First-principles data

* Li2CdSiSe4 (I-4): HSE06 calculated E_gap 3.51 eV